First-principles data

When Ca2AgGa (010) (space group Amm2) (8.2 Å thick film) is calculated with GGA-PBEsol, the work function Φ is 3.13 eV.
We ran r²SCAN on AuCuSnBi (11-20) (space group P3m1) (6.7 Å thick film) and found that its work function Φ is 4.53 eV.
When the (010) surface of CoNi2Al3 (space group Cmmm) (6.1 Å film) is calculated with GGA-PBE, the work function Φ is 4.86 eV.
When orthorhombic ruthenium diboride (100) (10.0 Å thick film) is calculated with LDA, the work function Φ is 5.29 eV.